First-principles data

1. PdNi$_3$Fe$_2$ [P4/mmm]: MS-PBEl density of electronic states g(E) within roughly 0.2 eV on either side of the Fermi level 0.760 states/eV per atom, spin polarization ratio near the Fermi energy -56.55 %, max. atomic spin moment m$_s$ 2.826 Bohr magnetons
2. TaZr$_2$HfN$_4$ [P3m1]: HSE E$_f$ -1.61 eV atom⁻¹